Calculated properties

Formula; System; Functional; Remark; Stable charge with the Fermi level at the VBM of amorphous In3GaZn2O8 [e]; Stable charge with the Fermi level at the CBM of amorphous In3GaZn2O8 [e]
single oxygen vacancy flanked by 2 N that substitute for 2 O, near the interface of amorphous HfO2 on amorphous In3GaZn2O8; 0.5 Å into the amorphous In3GaZn2O8 from interface 1; hybrid DFT (HSE06); "one site in one model; shallow levels aren't counted; the defect moves or rebonds away from this site; a nearby site is lower; a lower state of another sort isn't counted"; 4; 0.00